Q: What does HSE06 hybrid DFT give for cubic intermetallic OsAl in Pm-3m, #221 (r2SCAN structure)?
A: The G/A (ballistic) across (001) is 1.25 ×10¹⁵ S/m², the G/A (ballistic) across (110) is 1.35 ×10¹⁵ S/m² and the G/A (ballistic) across (111) is 1.37 ×10¹⁵ S/m².

Q: What does DFT (PBEsol) give for Pt5ZnAs in P4/mmm (r2SCAN structure)?
A: The G/A (ballistic) across (001) is 0.503 ×10¹⁵ S/m², the G/A (ballistic) across (100) is 0.501 ×10¹⁵ S/m², the G/A (ballistic) across (110) is 0.514 ×10¹⁵ S/m², the G/A (ballistic) across (101) is 0.512 ×10¹⁵ S/m² and the G/A (ballistic) across (111) is 0.517 ×10¹⁵ S/m².

Task: estimate the DFT (PBEsol) result for orthorhombic Pd₃Si (palladium silicide) in Pnma, #62 (r2SCAN structure, axes c < a < b).
Answer: G/A (ballistic) across (001) 0.216 ×10¹⁵ S/m², G/A (ballistic) across (100) 0.231 ×10¹⁵ S/m², G/A (ballistic) across (010) 0.261 ×10¹⁵ S/m², G/A (ballistic) across (110) 0.248 ×10¹⁵ S/m², G/A (ballistic) across (101) 0.236 ×10¹⁵ S/m² and G/A (ballistic) across (011) 0.236 ×10¹⁵ S/m²

Task: estimate the r2SCAN meta-GGA result for hexagonal intermetallic LuPdIn in P-62m, #189 (r2SCAN structure).
Answer: G/A (ballistic) across (0001) 0.634 ×10¹⁵ S/m², G/A (ballistic) across (10-10) 0.350 ×10¹⁵ S/m², G/A (ballistic) across (11-20) 0.358 ×10¹⁵ S/m² and G/A (ballistic) across (10-11) 0.619 ×10¹⁵ S/m²

Q: What does r²SCAN + SOC give for L21 Cu₂HfAl (remark: not checked against measurements)?
A: The G/A (ballistic) across (001) is 0.589 ×10¹⁵ S/m², the G/A (ballistic) across (110) is 0.629 ×10¹⁵ S/m², the G/A (ballistic) across (111) is 0.673 ×10¹⁵ S/m² and the orientation-averaged ballistic conductance per unit area is 0.634 ×10¹⁵ S/m².

Q: What does HSE06 hybrid DFT give for rhombohedral La₂CCl in R-3m, #166 (r2SCAN structure)?
A: The G/A (ballistic) across (0001) is 0.170 ×10¹⁵ S/m², the G/A (ballistic) across (10-10) is 0.418 ×10¹⁵ S/m², the G/A (ballistic) across (11-20) is 0.424 ×10¹⁵ S/m² and the G/A (ballistic) across (10-11) is 0.414 ×10¹⁵ S/m².

Task: estimate the DFT (PBEsol) result for ScRhSi2 in Pnma (r2SCAN structure, axes b < a < c).
Answer: G/A (ballistic) across (111) 0.247 ×10¹⁵ S/m²

Task: estimate the r²SCAN + SOC result for orthorhombic Pt₃Sb₂ (platinum antimonide) in Ibam, #72 (r2SCAN structure, axes c < a < b).
Answer: G/A (ballistic) across (111) 0.296 ×10¹⁵ S/m²

Q: What does DFT (PBEsol) give for KAu4Sn2 in I-4c2 (r2SCAN structure)?
A: The G/A (ballistic) across (001) is 0.488 ×10¹⁵ S/m², the G/A (ballistic) across (100) is 0.343 ×10¹⁵ S/m², the G/A (ballistic) across (110) is 0.348 ×10¹⁵ S/m², the G/A (ballistic) across (101) is 0.446 ×10¹⁵ S/m² and the G/A (ballistic) across (111) is 0.423 ×10¹⁵ S/m².

Task: estimate the DFT (PBEsol) result for CoBe12 in I4/mmm (r2SCAN structure).
Answer: G/A (ballistic) across (001) 0.380 ×10¹⁵ S/m², G/A (ballistic) across (100) 0.364 ×10¹⁵ S/m², G/A (ballistic) across (110) 0.360 ×10¹⁵ S/m², G/A (ballistic) across (101) 0.392 ×10¹⁵ S/m² and G/A (ballistic) across (111) 0.397 ×10¹⁵ S/m²

Task: estimate the HSE06 hybrid DFT result for cubic intermetallic Hf₂Co in Fd-3m, #227 (r2SCAN structure).
Answer: G/A (ballistic) across (001) 0.297 ×10¹⁵ S/m², G/A (ballistic) across (110) 0.337 ×10¹⁵ S/m² and G/A (ballistic) across (111) 0.359 ×10¹⁵ S/m²

Task: estimate the HSE06 hybrid DFT result for orthorhombic intermetallic Pt₂Ga in Pmma, #51 (r2SCAN structure, axes b < c < a).
Answer: G/A (ballistic) across (111) 0.142 ×10¹⁵ S/m²

Task: estimate the LAK result for orthorhombic intermetallic ScCd₇ in Cmcm, #63 (r2SCAN structure, axes a < c < b).
Answer: G/A (ballistic) across (001) 0.415 ×10¹⁵ S/m², G/A (ballistic) across (100) 0.399 ×10¹⁵ S/m², G/A (ballistic) across (010) 0.418 ×10¹⁵ S/m², G/A (ballistic) across (110) 0.413 ×10¹⁵ S/m², G/A (ballistic) across (101) 0.408 ×10¹⁵ S/m² and G/A (ballistic) across (011) 0.437 ×10¹⁵ S/m²

Task: estimate the DFT (PBEsol) result for orthorhombic intermetallic KHg₂ in Imma, #74 (r2SCAN structure, axes a < b < c).
Answer: G/A (ballistic) across (001) 0.379 ×10¹⁵ S/m², G/A (ballistic) across (100) 0.428 ×10¹⁵ S/m², G/A (ballistic) across (010) 0.456 ×10¹⁵ S/m², G/A (ballistic) across (110) 0.435 ×10¹⁵ S/m², G/A (ballistic) across (101) 0.409 ×10¹⁵ S/m² and G/A (ballistic) across (011) 0.404 ×10¹⁵ S/m²

Task: estimate the r2SCAN meta-GGA result for β-brass (CuZn) in Pm-3m, #221 (r2SCAN structure).
Answer: G/A (ballistic) across (001) 1.05 ×10¹⁵ S/m², G/A (ballistic) across (110) 1.03 ×10¹⁵ S/m² and G/A (ballistic) across (111) 1.09 ×10¹⁵ S/m²

Q: What does r²SCAN + SOC give for CaAg in Cmcm (r2SCAN structure, axes a < c < b)?
A: The G/A (ballistic) across (001) is 0.631 ×10¹⁵ S/m², the G/A (ballistic) across (100) is 0.426 ×10¹⁵ S/m², the G/A (ballistic) across (010) is 0.488 ×10¹⁵ S/m², the G/A (ballistic) across (110) is 0.447 ×10¹⁵ S/m², the G/A (ballistic) across (101) is 0.579 ×10¹⁵ S/m² and the G/A (ballistic) across (011) is 0.624 ×10¹⁵ S/m².

Task: estimate the r²SCAN + SOC result for Li4La3Ge4 in Immm (r2SCAN structure, axes a < b < c).
Answer: G/A (ballistic) across (001) 0.171 ×10¹⁵ S/m², G/A (ballistic) across (100) 0.266 ×10¹⁵ S/m², G/A (ballistic) across (010) 0.131 ×10¹⁵ S/m², G/A (ballistic) across (110) 0.244 ×10¹⁵ S/m², G/A (ballistic) across (101) 0.263 ×10¹⁵ S/m² and G/A (ballistic) across (011) 0.158 ×10¹⁵ S/m²

Q: What does LAK give for YPb2 in Cmcm (r2SCAN structure, axes c < a < b)?
A: The G/A (ballistic) across (111) is 0.506 ×10¹⁵ S/m².

Task: estimate the r²SCAN + SOC result for hexagonal Zr₅Sb₄ (zirconium antimonide) in P6₃/mcm, #193 (r2SCAN structure).
Answer: G/A (ballistic) across (0001) 0.477 ×10¹⁵ S/m², G/A (ballistic) across (10-10) 0.299 ×10¹⁵ S/m², G/A (ballistic) across (11-20) 0.302 ×10¹⁵ S/m² and G/A (ballistic) across (10-11) 0.435 ×10¹⁵ S/m²

Q: What does HSE06 hybrid DFT give for tetragonal Ta₂Se (tantalum selenide) in P4/nmm, #129 (r2SCAN structure) (remark: without dispersion, so weakly bound layers or chains may lie too far apart)?
A: The G/A (ballistic) across (001) is 0.207 ×10¹⁵ S/m², the G/A (ballistic) across (100) is 0.399 ×10¹⁵ S/m², the G/A (ballistic) across (110) is 0.363 ×10¹⁵ S/m², the G/A (ballistic) across (101) is 0.387 ×10¹⁵ S/m² and the G/A (ballistic) across (111) is 0.361 ×10¹⁵ S/m².

Q: What does LAK give for tetragonal intermetallic SrMgIn₃ in I-4m2, #119 (r2SCAN structure)?
A: The G/A (ballistic) across (001) is 0.204 ×10¹⁵ S/m², the G/A (ballistic) across (100) is 0.326 ×10¹⁵ S/m², the G/A (ballistic) across (110) is 0.353 ×10¹⁵ S/m², the G/A (ballistic) across (101) is 0.314 ×10¹⁵ S/m² and the G/A (ballistic) across (111) is 0.343 ×10¹⁵ S/m².

Task: estimate the HSE06 hybrid DFT result for LaPd in Cmcm (r2SCAN structure, axes a < c < b).
Answer: G/A (ballistic) across (001) 0.691 ×10¹⁵ S/m², G/A (ballistic) across (100) 0.520 ×10¹⁵ S/m², G/A (ballistic) across (010) 0.474 ×10¹⁵ S/m², G/A (ballistic) across (110) 0.533 ×10¹⁵ S/m², G/A (ballistic) across (101) 0.645 ×10¹⁵ S/m² and G/A (ballistic) across (011) 0.656 ×10¹⁵ S/m²

Task: estimate the r2SCAN meta-GGA result for Sr2Rh in Fm-3m (r2SCAN structure) (remark: the lattice has imaginary phonons at 295 K in one or more functionals).
Answer: G/A (ballistic) across (001) 0.413 ×10¹⁵ S/m², G/A (ballistic) across (110) 0.449 ×10¹⁵ S/m² and G/A (ballistic) across (111) 0.470 ×10¹⁵ S/m²

Q: What does HSE06 hybrid DFT give for cubic Na₃Pt₄Ge₄ (sodium platinum germanide) in I-43m, #217 (r2SCAN structure)?
A: The G/A (ballistic) across (001) is 0.296 ×10¹⁵ S/m², the G/A (ballistic) across (110) is 0.292 ×10¹⁵ S/m² and the G/A (ballistic) across (111) is 0.303 ×10¹⁵ S/m².